{"compound": "Ti4LiO8", "space_group": "F-43m", "method": "r²SCAN", "theoretical E_gap [eV]": 0.0}
{"compound": "MgBeSi2P4", "space_group": "I-4", "method": "Kwant, on bands from HSE06 with spin-orbit coupling", "peak forward tunneling current density [log₁₀ of A/cm²]": -3.8, "zero-bias specific tunnel resistance [log₁₀ of Ω cm²]": 1.8, "tunnelling current at a reverse bias of 0.3 V [log₁₀ of A/cm²]": -0.39}
{"compound": "InSe3", "space_group": "P1", "method": "HSE", "theoretical minimum direct band gap [eV]": 1.39}
{"compound": "In2TeO6", "space_group": "P321", "method": "r²SCAN", "net spin moment [Bohr magnetons per atom]": 0.0}